{"compound": "F6 Ge2 Rb1 Tl1", "space_group": "C2/c, No. 15", "method": "r²SCAN", "electrons per atom (filled shells, Ge 4s)": 1.5, "band centre from the valence band top (filled shells, Ge 4s) [eV]": -3.97, "electrons per atom (filled shells, Ge 4p)": 1.1, "band centre from the valence band top (filled shells, Ge 4p) [eV]": -3.11, "electrons per atom (filled shells, F 2p)": 5.6, "band centre from the valence band top (filled shells, F 2p) [eV]": -3.87}
{"compound": "Ag2TaNbO6", "space_group": "P21212", "method": "r²SCAN", "electrons per atom (filled shells, Ag 4d)": 9.9, "band centre from the valence band top (filled shells, Ag 4d) [eV]": -1.27, "electrons per atom (filled shells, Ta 5d)": 2.4, "band centre from the valence band top (filled shells, Ta 5d) [eV]": -4.53, "electrons per atom (filled shells, Nb 4d)": 2.5, "band centre from the valence band top (filled shells, Nb 4d) [eV]": -4.54}
{"compound": "Au1 Cs1 O8 Se2", "space_group": "C2/m, No. 12", "method": "r²SCAN", "electrons per atom (filled shells, O 2p)": 4.8, "band centre from the valence band top (filled shells, O 2p) [eV]": -2.49}
{"compound": "La₃CmO₄Cl₄", "space_group": "Pmm2, No. 25", "method": "r²SCAN", "electrons per atom (filled shells, La 5d)": 1.2, "band centre from the valence band top (filled shells, La 5d) [eV]": -2.38, "electrons per atom (filled shells, La 4f)": 0.2, "band centre from the valence band top (filled shells, La 4f) [eV]": -1.45, "electrons per atom (filled shells, Cm 6d)": 1.2, "band centre from the valence band top (filled shells, Cm 6d) [eV]": -2.39}